With DD-PBE0 on HSE06 geometries, we obtain for a Mn dopant on a Ti site in rutile (O2Ti) (charge +1, spin 2, about C1 symmetry, nucleus: Ti with 6 O at 1.91 to 2.07 Å, 2.92 Å from the atom with the most spin, mean of 2 alike) (remark: not checked against measurements; a lower, rearranged state exists) an e²qQ/h of ⁴⁷Ti of -21.8 MHz.
With DD-PBE0 on HSE06 geometries, we obtain for a Ti dopant on a Si site complexed with the C self-interstitial in 4H-CSi (4H polytype, charge +1, spin 1/2, on the quasi-cubic site of Si, about Cs symmetry, nucleus: Ti with 6 C at 1.98 to 2.59 Å, part of the defect, 2.31 Å from the atom with the most spin) (remark: not checked against measurements; this charge is never the stable one) an e²qQ/h of ⁴⁷Ti of 55.4 MHz.